DFT results

Q: What does SCAN give for Rb2SCl4Br2 (I4/mmm)?
A: The electron band mass is 0.57 mₑ.

Task: estimate the HSE06 result for SrSnZr₂O₆ (R3, no. 146) (at 16 GPa).
Answer: electron band mass 0.65 mₑ

Q: What does HLE17 give for PbH₃Cl (Cmc2₁, no. 36) (at 1 GPa)?
A: The electron band mass is 0.59 mₑ.

Q: What does LDA give for C₁₁H₁₅CuCl₂N₂O₂ (P1, no. 1) (remark: doubtful)?
A: The electron band mass is 5.69 mₑ.

Task: estimate the r2SCAN result for LuGa2Al4P7 (Imm2) (at 1 GPa).
Answer: electron band mass 1.92 mₑ

Task: estimate the optB88-vdW result for Ta2MoO8 (Cmm2) (at 5 GPa).
Answer: electron band mass 0.60 mₑ

Q: What does r2SCAN give for Na₅AgAs₂S₈ (Pm, no. 6) (+1.5% uniaxial strain along [010], other dimensions held) (remark: doubtful)?
A: The electron band mass is 0.45 mₑ.

Task: estimate the GLLB-SC result for Na₂ZnBr₄ (Cmmm, no. 65) (-1% biaxial strain in the (001) plane).
Answer: electron band mass 0.49 mₑ

Task: estimate the PBEsol result for Au₂CdGeS₄ (Pmn2₁, no. 31) (+1.6% biaxial strain in the (100) plane).
Answer: electron band mass 0.40 mₑ

Q: What does rVV10 give for C₁₂H₈AgN₅O₃ (C2, no. 5) (at 1.5 GPa)?
A: The electron band mass is 2.15 mₑ.

In experiments on SiC (phase not stated), the electron mass is 0.6 m_e (mean value).
Task: estimate the LMBJ result for SiC (I4̄, no. 82).
Answer: electron band mass 0.33 mₑ

Q: What does PBEsol give for La₆BiSbSe₆ (Cm, no. 8)?
A: The electron band mass is 0.46 mₑ.

Task: estimate the rev-vdW-DF2 result for ZrSn₄S₄Se₆ (P3m1, no. 156).
Answer: electron band mass 0.44 mₑ

Q: What does PBEsol give for Cs₂TeCl₄I₂ (I4/m, no. 87)?
A: The electron band mass is 0.35 mₑ.

Q: What does r2SCAN give for Ba₄Hf₃O₁₀ (I4/mmm, no. 139)?
A: The electron band mass is 0.51 mₑ.

Q: What does vdW-DF3-opt2 give for Al₃GaO₄ (C2, no. 5) (-2% biaxial strain in the (001) plane) (remark: doubtful)?
A: The electron band mass is 0.91 mₑ.